According to PBEsol, a V_P^{0} center in ordered Al0.75In0.25P [P-43m] (supercell of 32 atoms) (remark: doubtful) has a net spin moment of the cell of 1 μB.

According to PBE, a Bi_Te center (site 2 of 3) in a sheet of ordered Sb2Se1.5Te1.5 (8.33% Bi-doped) (remark: doubtful: the moment doesn't fit the electron count, so bands are partly filled on this k-mesh) has a net spin moment of the cell of 0.786 μB and a largest spin moment on one atom of 0.064 μB.

At the PBEsol level, an As_Se center (site 4 of 5) in Hf3 S1 Se5 [P3m1] (5% As-doped) (remark: doubtful) shows a net spin moment of the cell of 0.322 μB and a largest spin moment on one atom of 0.032 μB.

According to LDA, a Pb_In center in ordered In0.5Al1.5O3 [R3] (1/4 substitution) has a net spin moment of the cell of 0.926 μB and a largest spin moment on one atom of 0.139 μB.

According to LDA, Sb substituting for Ti in TiSiC2 [P63mc] (25% Sb) (remark: doubtful) has a net spin moment of the cell of 0.125 μB and a largest spin moment on one atom of 0.026 μB.

According to PBEsol, a neutral Sn vacancy (site 2 of 2) in SnSSe [R3m] (24-atom cell) (remark: doubtful: the moment doesn't fit the electron count, so bands are partly filled on this k-mesh) has a net spin moment of the cell of 2.364 μB and a largest spin moment on one atom of 0.205 μB.

At the PBE+U level, a neutral Zr vacancy in Ba2ZrTiO6 [Fm-3m] (40-atom cell) (remark: doubtful: the moment doesn't fit the electron count, so bands are partly filled on this k-mesh) shows a net spin moment of the cell of 3.338 μB and a largest spin moment on one atom of 0.368 μB.

At the r2SCAN+D3(BJ) level, P substituting for S (site 3 of 4) in HfSnS4 [P3m1] (1 in 16) shows a net spin moment of the cell of 1.002 μB and a largest spin moment on one atom of 0.263 μB.

At the PBE level, a C_N center (site 4 of 4) in ordered Mg0.5Zn0.5SiN2 [P2_1] (12.5% C-doped) shows a net spin moment of the cell of 1 μB and a largest spin moment on one atom of 0.322 μB.

At the PBE+D3(BJ) level, a Se_Br center in Br1 Cl1 V1 [Cm] (1/12 substitution) shows a net spin moment of the cell of 1 μB and a largest spin moment on one atom of 2.339 μB.

According to PBE, a N_O center (site 2 of 3) in thortveitite-type In2Ge2O7 (7.14% N-doped) has a net spin moment of the cell of 1 μB.

At the PBEsol level, a V_In^{0} center (site 1 of 4) in indium gallium nitride In2GaN3 [P3m1] (supercell of 36 atoms) (remark: doubtful: the moment doesn't fit the electron count, so bands are partly filled on this k-mesh) shows a net spin moment of the cell of 2.76 μB and a largest spin moment on one atom of 0.462 μB.

At the PBE level, a V_La^{0} center in lanthanum yttrium oxide LaYO3 [P2/m] (supercell of 30 atoms) shows a net spin moment of the cell of 1 μB and a largest spin moment on one atom of 0.407 μB.

According to PBE, an Al_Ge center (site 2 of 2) in Ge1 N4 Si2 [Pm] (1/4 substitution) (remark: doubtful: the moment doesn't fit the electron count, so bands are partly filled on this k-mesh) has a net spin moment of the cell of 0.661 μB and a largest spin moment on one atom of 0.190 μB.

At the r2SCAN level, a Sr_K center in high-pressure rhombohedral KO3Cl (1/7 substitution) (remark: doubtful) shows a net spin moment of the cell of 1 μB.

According to LAK, a Mn_Fe center in Fe1 Se1 Te1 [Pmn2_1] (12.5% Mn-doped) (remark: doubtful: the moment doesn't fit the electron count, so bands are partly filled on this k-mesh) has a net spin moment of the cell of 15.74 μB and a largest spin moment on one atom of 3.241 μB.